Calculated properties

Compound  Symmetry  Case  Theory  Remark  Result
Pt$_{2}$La$_{2}$SiGe$_{3}$  No. 38  +3% strain along [001], no Poisson relaxation  DFT (PBEsol)  doubtful  total energy per atom referenced to zero strain 9.634 meV per atom
RuUB$_{4}$  No. 65  +3% strain along [001], no Poisson relaxation  MACE-MPA-0 (machine-learned potential)  -  total energy per atom referenced to zero strain 12.76 meV per atom; uniaxial stress σ (positive in tension) 13.78 GPa
Sn$_{4}$CGe$_{3}$  No. 156  applied [0001]–[1$\bar{1}$00] shear of +1.8%  PET-OMat-S (machine-learned potential)  -  total energy per atom referenced to zero strain 0.632 meV per atom; shearing stress 0.416 GPa
beta-beryllia  -  +1% (100) biaxial strain  PET-MAD-S 1.6+D3(BJ) (machine-learned potential)  -  total energy per atom referenced to zero strain 1.856 meV per atom; mean in-plane normal stress in the tension-positive convention 4.244 GPa
C (carbon)  No. 166  applied [1$\bar{1}$00]–[11$\bar{2}$0] shear of +3.6%  BEEF-vdW  doubtful: the cell may not be fully relaxed  total energy per atom referenced to zero strain 15.42 meV per atom; shearing stress 13.85 GPa
BiAgSrBa  No. 216  biaxially strained by +2% in the (111) plane, cell otherwise fixed  r2SCAN meta-GGA  -  total energy per atom referenced to zero strain 5.548 meV per atom; mean in-plane normal stress in the tension-positive convention 1.328 GPa
CoMnGe  No. 194  -0.75% axial strain in the [11$\bar{2}$0] direction  r2SCAN meta-GGA  doubtful  total energy per atom referenced to zero strain 0.472 meV per atom; uniaxial stress σ (positive in tension) -1.583 GPa
rutile SnO2  P42/mnm  -0.75% biaxial strain in the (100) plane  MACE-MPA-0 (machine-learned potential)  -  total energy per atom referenced to zero strain 1.116 meV per atom; mean in-plane normal stress in the tension-positive convention -1.901 GPa
GaAl5P6  P31m  +0.5% uniaxial strain along [11-20]  DFT (PBEsol)  -  total energy per atom referenced to zero strain 0.189 meV per atom; uniaxial stress σ (positive in tension) 0.625 GPa
Ni$_{6}$VTa  No. 25  +2.4% (010) biaxial strain  PET-OMat-S (machine-learned potential)  -  total energy per atom referenced to zero strain 15.77 meV per atom; mean in-plane normal stress in the tension-positive convention 8.835 GPa
Hf5Ga3  P63/mcm  -0.8% biaxial strain in the (0001) plane  SevenNet-0 (machine-learned potential)  -  total energy per atom referenced to zero strain 1.341 meV per atom; mean in-plane normal stress in the tension-positive convention -1.409 GPa
La2Pd3CuGa4  P-4m2  -1.6% uniaxial strain along [100]  PET-OMAD-S (machine-learned potential)  -  total energy per atom referenced to zero strain 0.483 meV per atom; uniaxial stress σ (positive in tension) -0.526 GPa